Computed values

- In2B2AsSb3 (space group Pmm2): r2SCAN meta-GGA mean density of states in a window of roughly ±0.2 eV centred on EF 0.128 states/eV per atom
- NbVHfS6 (space group P3m1): DFT-LDA mean density of states in a window of roughly ±0.2 eV centred on EF 0.454 states/eV per atom, spin polarization near EF 18.14 %, maximum site-projected spin moment 0.877 μB
- SnSeTe (space group P3m1), +2% biaxial strain in the (0001) plane, other dimensions held: DFT-LDA mean density of states in a window of roughly ±0.2 eV centred on EF 0.547 states/eV per atom, average Fermi velocity 7.204 10⁵ m/s
- Al4Ni2PtCo (space group I4/mmm), -1.5% biaxial strain in the (001) plane: DFT (PBEsol) mean density of states in a window of roughly ±0.2 eV centred on EF 0.535 states/eV per atom, spin polarization near EF -23.33 %, maximum site-projected spin moment 0.709 μB
- NbBiPb2O6 (space group P4/mmm): DFT-LDA mean density of states in a window of roughly ±0.2 eV centred on EF 0.214 states/eV per atom
- fcc gold, at 2.5 GPa: r2SCAN meta-GGA mean density of states in a window of roughly ±0.2 eV centred on EF 0.268 states/eV per atom, average Fermi velocity 14.28 10⁵ m/s
- W4Nb (space group Fmmm), -3% uniaxial strain along [010]: DFT (PBEsol) mean density of states in a window of roughly ±0.2 eV centred on EF 0.416 states/eV per atom, strain energy 16.41 meV per atom, σ (uniaxial, tension positive) -10.63 GPa
- Nb2PbBaO6 (space group P4mm), +2% biaxial strain in the (001) plane, other dimensions held: DFT (PBEsol) mean density of states in a window of roughly ±0.2 eV centred on EF 0.302 states/eV per atom, mean in-plane normal stress in the tension-positive convention 7.431 GPa
- Co2OTe (space group P3m1): DFT (PBE) mean density of states in a window of roughly ±0.2 eV centred on EF 0.656 states/eV per atom, average Fermi velocity 1.968 10⁵ m/s, spin polarization near EF -28.35 %, maximum site-projected spin moment 1.953 μB
- Sn2Au3Co3 (space group P-6m2), -1.5% biaxial strain in the (0001) plane: DFT (PBEsol) mean density of states in a window of roughly ±0.2 eV centred on EF 1.150 states/eV per atom, spin polarization near EF -59.34 %, maximum site-projected spin moment 1.091 μB, strain energy 3.689 meV per atom, mean in-plane normal stress in the tension-positive convention -2.413 GPa
- Ni (space group Fm-3m): rSCAN mean density of states in a window of roughly ±0.2 eV centred on EF 1.398 states/eV per atom, average Fermi velocity 3.290 10⁵ m/s, spin polarization near EF -79.78 %, maximum site-projected spin moment 0.737 μB [expt.: ordered moment = 0.6 μB (fcc, for Ni, 0 K, neutron diffraction)]
- gray antimony (Sb), -0.75% uniaxial strain along [1-100]: WC (remark: doubtful) mean density of states in a window of roughly ±0.2 eV centred on EF 0.071 states/eV per atom
- ScRuFe2O6 (space group R3): rSCAN mean density of states in a window of roughly ±0.2 eV centred on EF 0.386 states/eV per atom, spin polarization near EF -99.50 %, maximum site-projected spin moment 3.875 μB
- GeSSe (space group P-3m1): DFT (PBE) mean density of states in a window of roughly ±0.2 eV centred on EF 0.198 states/eV per atom
- SnHfSe4 (space group Cmmm): DFT (PBE) mean density of states in a window of roughly ±0.2 eV centred on EF 0.171 states/eV per atom
- MgGeSi2P4 (space group I-4): DFT (PBEsol) mean density of states in a window of roughly ±0.2 eV centred on EF 0.221 states/eV per atom
- NbLi4O4 (space group I4/m), +1.5% uniaxial strain along [100]: DFT (PBEsol) (remark: doubtful) mean density of states in a window of roughly ±0.2 eV centred on EF 0.028 states/eV per atom
- TaZrSi2 (space group P4/mmm): DFT-LDA mean density of states in a window of roughly ±0.2 eV centred on EF 0.536 states/eV per atom, average Fermi velocity 4.411 10⁵ m/s
- PtLiSi (space group F-43m), +1% biaxial strain in the (001) plane: AM05 mean density of states in a window of roughly ±0.2 eV centred on EF 0.438 states/eV per atom, average Fermi velocity 8.331 10⁵ m/s, strain energy 0.863 meV per atom, mean in-plane normal stress in the tension-positive convention 0.927 GPa
- Rh3W (space group P6_3/mmc), -1% biaxial strain in the (0001) plane: DFT (PBE) mean density of states in a window of roughly ±0.2 eV centred on EF 0.781 states/eV per atom, strain energy 5.178 meV per atom, mean in-plane normal stress in the tension-positive convention -5.687 GPa
- GaGe (space group F-43m): rSCAN mean density of states in a window of roughly ±0.2 eV centred on EF 0.570 states/eV per atom, average Fermi velocity 7.808 10⁵ m/s
- V2PrLaO6 (space group P4/mmm): r2SCAN meta-GGA mean density of states in a window of roughly ±0.2 eV centred on EF 0.816 states/eV per atom, spin polarization near EF 100 %, maximum site-projected spin moment 2.260 μB
- PbSnTe2 (space group Pmma), +1% biaxial strain in the (001) plane, other dimensions held: optB88-vdW (remark: doubtful) mean density of states in a window of roughly ±0.2 eV centred on EF 0.057 states/eV per atom
- ordered Sn0.125Si0.875 (space group P3m1), +2.4% uniaxial strain along [0001]: DFT (PBEsol) mean density of states in a window of roughly ±0.2 eV centred on EF 0.134 states/eV per atom, strain energy 6.462 meV per atom, σ (uniaxial, tension positive) 3.933 GPa